First-principles data

Compound & Space group & Method & Result \\
\hline
Tm$_{5}$Si$_{3}$C & P6$_{3}$/mcm & DFT (r2SCAN) & mean Bader effective charge Q$_{B}$ of Tm 1.56 e; mean Bader effective charge Q$_{B}$ of Si -1.92 e; mean Bader effective charge Q$_{B}$ of C -2.06 e \\
Ag3Ni2PtO6 & C2/m & r²SCAN+U & mean Bader effective charge Q$_{B}$ of Ag 0.55 e; mean Bader effective charge Q$_{B}$ of Ni 1.37 e; mean Bader effective charge Q$_{B}$ of Pt 1.65 e; mean Bader effective charge Q$_{B}$ of O -1.01 e \\
ordered Sr$_{0.5}$Ca$_{0.5}$WO$_{4}$ & I-4m2 & DFT (r2SCAN) & mean Bader effective charge Q$_{B}$ of Sr 1.68 e; mean Bader effective charge Q$_{B}$ of Ca 1.69 e; mean Bader effective charge Q$_{B}$ of W 2.92 e; mean Bader effective charge Q$_{B}$ of O -1.15 e \\
MgZn$_{4}$Co$_{6}$O$_{16}$ & Cm & r²SCAN+U & mean Bader effective charge Q$_{B}$ of Mg 1.73 e; mean Bader effective charge Q$_{B}$ of Zn 1.38 e; mean Bader effective charge Q$_{B}$ of Co 1.60 e; mean Bader effective charge Q$_{B}$ of O -1.05 e \\
MoPd5Ag2 & I4/mmm & DFT (r2SCAN) & mean Bader effective charge Q$_{B}$ of Mo 1.07 e; mean Bader effective charge Q$_{B}$ of Pd -0.24 e; mean Bader effective charge Q$_{B}$ of Ag 0.07 e \\
In$_{6}$Ga$_{8}$Sn & R-3 & DFT (r2SCAN) & mean Bader effective charge Q$_{B}$ of In 0.21 e; mean Bader effective charge Q$_{B}$ of Ga -0.15 e; mean Bader effective charge Q$_{B}$ of Sn -0.05 e \\
LiURuO6 & P-31c & DFT (r2SCAN) & mean Bader effective charge Q$_{B}$ of Li 0.91 e; mean Bader effective charge Q$_{B}$ of U 3.05 e; mean Bader effective charge Q$_{B}$ of Ru 2.19 e; mean Bader effective charge Q$_{B}$ of O -1.02 e \\
Co5Ni2Ga & Amm2 & DFT (r2SCAN) & mean Bader effective charge Q$_{B}$ of Co 0.05 e; mean Bader effective charge Q$_{B}$ of Ni -0.26 e; mean Bader effective charge Q$_{B}$ of Ga 0.28 e \\
YRhPdZn & F-43m & DFT (r2SCAN) & mean Bader effective charge Q$_{B}$ of Y 1.66 e; mean Bader effective charge Q$_{B}$ of Rh -0.99 e; mean Bader effective charge Q$_{B}$ of Pd -0.83 e; mean Bader effective charge Q$_{B}$ of Zn 0.16 e \\
CsCmGeS$_{4}$ & P2$_{1}$2$_{1}$2$_{1}$ & r²SCAN+rVV10 & mean Bader effective charge Q$_{B}$ of Cs 0.84 e; Bader partial charge averaged over Cm sites 1.89 e; mean Bader effective charge Q$_{B}$ of Ge 1.40 e; mean Bader effective charge Q$_{B}$ of S -1.03 e \\
RbPaSeS$_{2}$ & P4/mmm & r²SCAN+rVV10 & mean Bader effective charge Q$_{B}$ of Rb 0.85 e; mean Bader effective charge Q$_{B}$ of Pa 2.29 e; mean Bader effective charge Q$_{B}$ of Se -1.02 e; mean Bader effective charge Q$_{B}$ of S -1.06 e \\
La$_{2}$Rh$_{3}$Au & R-3m & DFT (r2SCAN) & mean Bader effective charge Q$_{B}$ of La 1.39 e; mean Bader effective charge Q$_{B}$ of Rh -0.65 e; mean Bader effective charge Q$_{B}$ of Au -0.82 e \\
Er5Mo2O12 & C2 & r²SCAN+U & mean Bader effective charge Q$_{B}$ of Er 2.21 e; mean Bader effective charge Q$_{B}$ of Mo 2.40 e; mean Bader effective charge Q$_{B}$ of O -1.32 e \\
Pd$_{3}$InSn$_{2}$ & P2$_{1}$/m & DFT (r2SCAN) & mean Bader effective charge Q$_{B}$ of Pd -0.61 e; mean Bader effective charge Q$_{B}$ of In 0.62 e; mean Bader effective charge Q$_{B}$ of Sn 0.61 e \\
C$_{5}$H$_{5}$BF$_{3}$NO & P-1 & r²SCAN+rVV10 & mean Bader effective charge Q$_{B}$ of C 0.34 e; mean Bader effective charge Q$_{B}$ of H 0.21 e; mean Bader effective charge Q$_{B}$ of B 2.50 e; mean Bader effective charge Q$_{B}$ of O -1.32 e; mean Bader effective charge Q$_{B}$ of N -1.33 e; mean Bader effective charge Q$_{B}$ of F -0.86 e \\
Sm2H4S & R-3m & DFT (r2SCAN) & mean Bader effective charge Q$_{B}$ of Sm 1.89 e; mean Bader effective charge Q$_{B}$ of H -0.62 e; mean Bader effective charge Q$_{B}$ of S -1.30 e \\
CaY$_{3}$Se$_{4}$ & I4/mmm & DFT (r2SCAN) & mean Bader effective charge Q$_{B}$ of Ca 1.41 e; mean Bader effective charge Q$_{B}$ of Y 1.71 e; mean Bader effective charge Q$_{B}$ of Se -1.64 e \\
Cs$_{2}$PdH$_{2}$ & Pnnm & r²SCAN+rVV10 & mean Bader effective charge Q$_{B}$ of Cs 0.75 e; mean Bader effective charge Q$_{B}$ of Pd -0.57 e; mean Bader effective charge Q$_{B}$ of H -0.46 e \\
MoFe$_{14}$Al & Cmmm & DFT (r2SCAN) & mean Bader effective charge Q$_{B}$ of Mo 0.15 e; mean Bader effective charge Q$_{B}$ of Fe -0.11 e; mean Bader effective charge Q$_{B}$ of Al 1.36 e \\
Mg$_{2}$Au$_{3}$Bi & P4/mmm & DFT (r2SCAN) & mean Bader effective charge Q$_{B}$ of Mg 1.63 e; mean Bader effective charge Q$_{B}$ of Au -1.21 e; mean Bader effective charge Q$_{B}$ of Bi 0.36 e \\
RbZn2InCl6 & C2/c & r²SCAN+rVV10 & mean Bader effective charge Q$_{B}$ of Rb 0.87 e; mean Bader effective charge Q$_{B}$ of Zn 1.17 e; mean Bader effective charge Q$_{B}$ of In 0.76 e; mean Bader effective charge Q$_{B}$ of Cl -0.66 e \\
Zr8ZnSn2 & C2/m & DFT (r2SCAN) & mean Bader effective charge Q$_{B}$ of Zr 0.52 e; mean Bader effective charge Q$_{B}$ of Zn -1.23 e; mean Bader effective charge Q$_{B}$ of Sn -1.47 e \\
CuCd(SeO$_{3}$)$_{2}$ & P2$_{1}$/c & r²SCAN+U & mean Bader effective charge Q$_{B}$ of Cu 1.26 e; mean Bader effective charge Q$_{B}$ of Cd 1.41 e; mean Bader effective charge Q$_{B}$ of Se 2.06 e; mean Bader effective charge Q$_{B}$ of O -1.13 e \\
PdPtZn & I4mm & DFT (r2SCAN) & mean Bader effective charge Q$_{B}$ of Pd -0.17 e; mean Bader effective charge Q$_{B}$ of Pt -0.43 e; mean Bader effective charge Q$_{B}$ of Zn 0.61 e \\
CoCu2Al3 & P4/mmm & DFT (r2SCAN) & mean Bader effective charge Q$_{B}$ of Co -2.22 e; mean Bader effective charge Q$_{B}$ of Cu -1.42 e; mean Bader effective charge Q$_{B}$ of Al 1.69 e \\
ScRu$_{2}$Al$_{2}$ & P4/mbm & DFT (r2SCAN) & mean Bader effective charge Q$_{B}$ of Sc 1.45 e; mean Bader effective charge Q$_{B}$ of Ru -2.40 e; mean Bader effective charge Q$_{B}$ of Al 1.67 e \\
La5GaSn2 & I4/mcm & DFT (r2SCAN) & mean Bader effective charge Q$_{B}$ of La 1.09 e; mean Bader effective charge Q$_{B}$ of Ga -1.62 e; mean Bader effective charge Q$_{B}$ of Sn -1.93 e \\
CaCo4(TeO3)4Cl2 & C2/c & r²SCAN+U+rVV10 & mean Bader effective charge Q$_{B}$ of Ca 1.63 e; mean Bader effective charge Q$_{B}$ of Co 1.43 e; mean Bader effective charge Q$_{B}$ of Te 2.32 e; mean Bader effective charge Q$_{B}$ of Cl -0.73 e; mean Bader effective charge Q$_{B}$ of O -1.27 e \\
Li$_{2}$CeAgBi$_{2}$ & P-3m1 & DFT (r2SCAN) & mean Bader effective charge Q$_{B}$ of Li 0.86 e; mean Bader effective charge Q$_{B}$ of Ce 1.49 e; mean Bader effective charge Q$_{B}$ of Ag -0.27 e; mean Bader effective charge Q$_{B}$ of Bi -1.47 e \\
KF2 & C2 & DFT (r2SCAN) & mean Bader effective charge Q$_{B}$ of K 0.91 e; mean Bader effective charge Q$_{B}$ of F -0.45 e \\
Cs2TaSeBr5 & I4mm & r²SCAN+rVV10 & mean Bader effective charge Q$_{B}$ of Cs 0.85 e; mean Bader effective charge Q$_{B}$ of Ta 2.17 e; mean Bader effective charge Q$_{B}$ of Se -0.75 e; mean Bader effective charge Q$_{B}$ of Br -0.62 e \\
La$_{2}$Au$_{4}$Zn$_{5}$ & Fmmm & DFT (r2SCAN) & mean Bader effective charge Q$_{B}$ of La 1.61 e; mean Bader effective charge Q$_{B}$ of Au -0.99 e; mean Bader effective charge Q$_{B}$ of Zn 0.15 e \\